Calculated properties

When a hydroxyl's H at interstitial H (charge -1; with two electrons trapped on metals) in indium gallium oxide (amorphous, 3 In per 1 Ga) is calculated with HSE06 on r²SCAN geometries (remark: such values missed their lab check, which had only other elements; a learned potential made the glass; most sites may ionize in a larger cell; some sites aren't minima in HSE06; some sites include a lasting rearrangement of the glass; most sites are probably less stable than at charge +1), the absolute ²H quadrupole coupling constant C_Q, averaged over 32 sites is 0.232 MHz, the lower end of the range of ²H C_Q magnitudes at 32 sites is 0.096 MHz, the ²H quadrupole coupling e²qQ/h (C_Q), largest magnitude among 32 sites is 0.302 MHz, the 1σ variation over 32 sites in the unsigned ²H NMR quadrupolar coupling C_Q is 0.054 MHz, the size of the quadrupole coupling C_Q of ²H, mean over the 13 sites where its O is bonded to 2 In is 0.247 MHz and the absolute ²H quadrupole coupling constant C_Q, averaged over the 5 sites where the attached O is coordinated by 2 In and 1 Ga is 0.249 MHz.

We ran HSE06 on r²SCAN geometries on an H on metal at interstitial H (charge -1) in a-In–Ga–Zn–O with cation ratio In:Ga:Zn = 4:1:1 (remark: such values missed their lab check, which had only other elements; a learned potential made the glass; some sites aren't minima in HSE06; some sites include a lasting rearrangement of the glass; most sites probably have a lower form) and found that its size of the quadrupole coupling C_Q of ²H, mean over the 10 sites where it's bonded to 1 In and 1 Zn is 0.061 MHz.

We ran LAK on r²SCAN geometries on a hydroxyl's H at interstitial H (charge -1; with two electrons trapped on metals) in amorphous InGaZnO4 (a-InGaZnO4) (remark: such values missed their lab check, which had only other elements; a learned potential made the glass; some sites may ionize in a larger cell; some sites aren't minima in HSE06; most sites include a lasting rearrangement of the glass; most sites are probably less stable than at charge +1) and found that its absolute ²H quadrupole coupling constant C_Q, averaged over 64 sites is 0.241 MHz, its lower end of the range of ²H C_Q magnitudes at 64 sites is 0.145 MHz, its ²H quadrupole coupling e²qQ/h (C_Q), largest magnitude among 64 sites is 0.308 MHz, its 1σ variation over 64 sites in the unsigned ²H NMR quadrupolar coupling C_Q is 0.039 MHz and its size of the quadrupole coupling C_Q of ²H, mean over the 5 sites where its O is bonded to 2 Ga is 0.232 MHz.

We ran LAK on r²SCAN geometries on a hydroxyl's H at interstitial H (charge -1; with two electrons trapped on metals) in a-In–Ga–Zn–O with cation ratio In:Ga:Zn = 1:1:4 (remark: such values missed their lab check, which had only other elements; a learned potential made the glass; most sites may ionize in a larger cell; some sites aren't minima in HSE06; some sites include a lasting rearrangement of the glass; most sites are probably less stable than at charge +1) and found that its absolute ²H quadrupole coupling constant C_Q, averaged over the 4 sites where the attached O is coordinated by 1 In and 2 Zn is 0.228 MHz and its size of the quadrupole coupling C_Q of ²H, mean over the 7 sites where its O is bonded to 3 Zn is 0.221 MHz.

We ran DFT-r2SCAN on an H on metal at interstitial H (charge -1) in a-In–Ga–Zn–O with cation ratio In:Ga:Zn = 10:1:1 (remark: such values missed their lab check, which had only other elements; a learned potential made the glass; some sites aren't minima in HSE06; some sites include a lasting rearrangement of the glass; most sites probably have a lower form) and found that its size of the quadrupole coupling C_Q of ²H, mean over the 3 sites where it's bonded to 1 In and 1 Zn is 0.050 MHz.

We ran DFT-r2SCAN on a hydroxyl's H at interstitial H (charge -1; with two electrons trapped on metals) in amorphous In2O3 (a-In2O3) (remark: such values missed their lab check, which had only other elements; a learned potential made the glass; most sites may ionize in a larger cell; some sites aren't minima in HSE06; most sites include a lasting rearrangement of the glass; most sites are probably less stable than at charge +1) and found that its absolute ²H quadrupole coupling constant C_Q, averaged over 35 sites is 0.235 MHz, its lower end of the range of ²H C_Q magnitudes at 35 sites is 0.140 MHz, its ²H quadrupole coupling e²qQ/h (C_Q), largest magnitude among 35 sites is 0.303 MHz, its 1σ variation over 35 sites in the unsigned ²H NMR quadrupolar coupling C_Q is 0.049 MHz, its size of the quadrupole coupling C_Q of ²H, mean over the 4 sites where its O is bonded to 2 In is 0.267 MHz and its size of the quadrupole coupling C_Q of ²H, mean over the 30 sites where its O is bonded to 3 In is 0.231 MHz.

We ran DFT-r2SCAN on an H on metal at an O vacancy holding one H (charge +1) in a-In–Ga–Zn–O with cation ratio In:Ga:Zn = 2:3:1 (remark: such values missed their lab check, which had only other elements; a learned potential made the glass; some sites include a lasting rearrangement of the glass) and found that its absolute ²H quadrupole coupling constant C_Q, averaged over 24 sites is 0.065 MHz, its lower end of the range of ²H C_Q magnitudes at 24 sites is 0.025 MHz, its ²H quadrupole coupling e²qQ/h (C_Q), largest magnitude among 24 sites is 0.100 MHz, its 1σ variation over 24 sites in the unsigned ²H NMR quadrupolar coupling C_Q is 0.018 MHz, its size of the quadrupole coupling C_Q of ²H, mean over the 3 sites where it's bonded to 2 Ga is 0.074 MHz and its size of the quadrupole coupling C_Q of ²H, mean over the 15 sites where it's bonded to 1 In and 1 Ga is 0.071 MHz.

When an H on metal at an O vacancy holding one H (charge -1; with two electrons trapped on metals) in a-In–Ga–Zn–O with cation ratio In:Ga:Zn = 3:1:1 is calculated with DFT-r2SCAN (remark: such values missed their lab check, which had only other elements; a learned potential made the glass; most sites may ionize in a larger cell; some sites aren't minima in HSE06; some sites include a lasting rearrangement of the glass; most sites are probably less stable than at charge +1), the size of the quadrupole coupling C_Q of ²H, mean over the 12 sites where it's bonded to 1 In and 1 Zn is 0.066 MHz.